DFT results

Crystal; Symmetry; Case; Functional; Remark; Result
monoclinic HfO2; -; nickel on the hafnium site, 0 charge state, S = 1, near-C1 symmetry; DD-PBE0 on HSE06 geometries; the ground state is unsure; "sum of Hf atomic spin populations -0.01 electrons; sum of Ni atomic spin populations 0.99 electrons; sum of O atomic spin populations 1.02 electrons"
ordered Hf0.5Zr0.5O2; No. 7; lanthanum on the hafnium site, polar orthorhombic phase, Hf and Zr in alternate (001) planes, charge +1, spin 1, about C1 symmetry; DFT-HSE06; "a lower, rearranged state exists; the defect's images may have set the spin's place"; "sum of Hf atomic spin populations -0.04 electrons; sum of La atomic spin populations 0.04 electrons; sum of O atomic spin populations 2.02 electrons; sum of Zr atomic spin populations -0.02 electrons"